Computed values

We ran HSE06 on r2SCAN+rVV10 geometries on a free-standing (001) film of 4 cation layers cut from tetragonal (P42/nmc) ZrO2 (indexed on a 3.6 × 3.6 × 5.2 Å cell, bare) (remark: not checked against measurements) and found that its surface formation energy (mean of both faces) is 1.26 J/m^2, its energy difference E − E$_{m}$ (m: bulk monoclinic P21/c phase) is 602.7 meV per cation, its bulk energy of the parent phase with respect to monoclinic P21/c bulk is 95.3 meV per cation and its magnitude of the vacuum-level offset between the two faces is 0.00 eV.

When a nonpolar o-phase (Pbcn) HfO$_{2}$ (110) film with 2 layers of metal ions and vacuum on both sides (indices based on a 4.9 × 5.7 × 5.2 Å unit cell, bare surfaces) is calculated with r2SCAN+rVV10 (remark: not checked against measurements), the surface formation energy (mean of both faces) is 1.73 J/m^2, the energy difference E − E$_{m}$ (m: bulk monoclinic P21/c phase) is 1175.5 meV per cation, the bulk energy of the parent phase with respect to monoclinic P21/c bulk is 120.4 meV per cation and the magnitude of the vacuum-level offset between the two faces is 0.00 eV.